Compound  Case  Method  Ti(central)–O(leaving) Wiberg index  Central Ti atomic charge (IAO) [e]  net atomic charge of the leaving O from IAO population analysis [e]
the second transition state in the aqueous cleavage of the Ti-O bond of Ti(OH)F2-OTi(OH)3 (a cluster model of TiO2) by HCl  3 further explicit waters, etchant at 1 mol/L, its parts already together, a path on which the metal first binds the new group; at this point: Ti-O breaks  ωB97M-V/SMD//B3LYP-D4  0.04  1.50  -0.77
third intermediate in the aqueous cleavage of the Ti-O bond of Ti(OSiH3)2(OH)-OSiH3 (a cluster model of a silicate of Ti) by HF2⁻  3 further explicit waters, etchant at 1 mol/L, a path on which the metal first binds the new group; at this point: with the bond whole and a new group other than water on the metal  ωB97M-V/SMD//B3LYP-D4  0.25  1.52  -0.87
transition state for cleaving the Ti-O bond of the TiF3-OTi(OH)3 cluster model of TiO2 with water in aqueous solution  3 further explicit waters, in pure water, hydrolysis; at this point: Ti-O breaks  ωB97M-V/SMD//B3LYP-D4  0.06  1.61  -0.77
second transition state in the aqueous cleavage of the Ti-O bond of Ti(OH)3-OTi(OH)3 (a cluster model of TiO2) by NH2OH (by its O)  3 further explicit waters, etchant at 1 mol/L, a path on which the metal first binds the new group; at this point: Ti-O breaks  ωB97M-V/SMD//B3LYP-D4  0.07  1.37  -0.73